DFT results

formula	system	method	off-center displacement of H [Å]
B3 AlAs	hydrogen atom occupying an arsenic lattice site, charge +2, H relaxed off the site	r2SCAN	0.96